Simulation summary

Within DFT-r2SCAN, Li2ZnNi2TiO6 [C2/m] is found to have an E_form of -2.05 eV/atom.
Within r²SCAN+rVV10, Sr(NH3)2Te [C2/c] is found to have an E_form of -0.67 eV/atom.
Within Meep, on r²SCAN, TiTaB2 [P21/m] is found to have a dense-line contrast of the mask of 96.7 % and a mask-induced best-focus difference between two pitches of 5.5 nm.
Within the bands' velocities (r²SCAN, with PBEsol's spin-orbit correction), LiPtAl2 [Fm-3m] (spin-orbit: if heavy) is found to have an intraband plasma energy at the r2SCAN level of 6.68 eV.
The (211) surface of BiRhSe [P213] was studied in r²SCAN+rVV10 (remark: may be polar), where its specific surface energy equals 1.29 J/m^2.
Y3InAs4 [Pm-3m] was studied in DFT-r2SCAN, where its bulk modulus equals 78 GPa.
Within DFT-r2SCAN, the LiBO2(01-12) surface [R-3c] is found to have a VBM depth below vacuum of 5.91 eV.
the CdAlSiAs3(001) surface [P21] was studied in DFT-r2SCAN, where its specific surface energy equals 0.58 J/m^2.
Mg2AlTaN4 [Pc] was studied in DFT-HSE06, where its theoretical smallest direct gap equals 5.15 eV and its theoretical band gap with SOC equals 4.67 eV.
Within DFT-PBEsol, the BaTa3S7(0001) surface [P-6] is found to have a specific surface energy of 0.20 J/m^2.
Zr4CN3 [P63/mmc] was studied in DFT-r2SCAN, where its electrical resistivity of a square nanowire 8 nm wide at 300 K (r2SCAN) equals 19.3 μΩ·cm.
Cs2PtSe16 [P-4b2] (temperature: 300) was studied in r²SCAN+rVV10, where its lattice thermal conductivity along the most conductive direction at 300 K (BTE, r2SCAN) equals 0.33 W/(m K), its Tr(κL)/3 of the isotopically pure material at 300 K (BTE, r2SCAN functional) equals 0.30 W/(m K), its four-phonon scattering fraction for heat-carrying modes at 300 K from the Boltzmann transport equation with r2SCAN equals 14.7 %, its MFP below which phonons contribute 50% of κ_lat at 300 K (r²SCAN, BTE) equals 9.7 nm, its aa component of the lattice thermal conductivity tensor at 300 K (BTE with r2SCAN force constants) equals 0.33 W/(m K) and its phonon thermal conductivity along b at 300 K from r²SCAN Boltzmann transport calculations equals 0.33 W/(m K).